DFT results

Calculations on La2Hf2O5Te2 (space group I4/mmm) with r2SCAN+rVV10 yield an electrons per atom (filled shells, La 5d) of 1.6, a band centre from the valence band top (filled shells, La 5d) of -3.51 eV, an electrons per atom (filled shells, La 4f) of 0.2, a band centre from the valence band top (filled shells, La 4f) of -2.41 eV, an electrons per atom (filled shells, Hf 5d) of 1.7 and a band centre from the valence band top (filled shells, Hf 5d) of -5.53 eV.